First-principles data

HSE06 on r²SCAN geometries predicts that one impact of a neutral 25 eV Ar atom on hydroxylated monoclinic HfO2(001), with 7.6 bridging OH per nm², after adding 7.6 HF per nm² (incident along the normal, aimed at a point 0.1 Å from the highest Hf atom, on a line that passes 0.70 Å from F at the top and 1.99 Å from H at the top, slab at 0 K, at the moment of the greatest force on the projectile) (remark: not checked against measurements; one trajectory, not a mean) has a potential energy relative to the slab at rest and the projectile at infinity of 7.51 eV.
r²SCAN+rVV10 gives the etch step (*O)SiF3 + HCl(g) + H2O(g) → *OH + H2O(g) + SiClF3(g) (HCl breaking the last Si-O back bond, with H2O as the proton's relay; once the site has reacted with 2 HF) on amorphous SiO2 (4.1 OH/nm²) (site with one Si atom initially bonded to three F (1.56, 1.57, 1.57 Å) and one O (1.60 Å), 1.45 nm² surface cell) (remark: not checked against measurements; a proton is already shared or passed in the adsorbed state; one patch of a glass that a learned potential made; one site of one small amorphous model; the surface is metastable, as it has a lower form) a co-adsorption energy of both molecules before reaction (negative if bound) of -1.10 eV.